{"formula": "Sn3Si2Ge", "sg": "Imm2, No. 44", "xc": "PBE0-1/3", "computed electronic band gap [eV]": 1.85}
{"formula": "CuS", "sg": "F-43m", "xc": "PBEsol+DMFT", "computed electronic band gap [eV]": 0.00}
{"formula": "Ga3Al2AsBi4", "sg": "Imm2, No. 44", "xc": "M06-SX", "computed electronic band gap [eV]": 0.00}
{"formula": "Sr3Bi2Se6", "sg": "R-3m, No. 166", "xc": "HSE06+D3(BJ)", "computed electronic band gap [eV]": 1.28}